Calculated properties

| Crystal | Symmetry | System | Functional | Result |
|---|---|---|---|---|
| NiCu₂Al₃ | P4/mmm | substitutional Li impurity at the Cu site (Li_Cu), 1 out of 8 | PBEsol | density of states N(E) averaged over approximately EF ± 0.4 eV 0.233 states/eV per atom |
| half-Heusler NbCoGe(110) | - | 14.0 Å thick | r²SCAN+rVV10 | ionization potential (IP) 4.39 eV |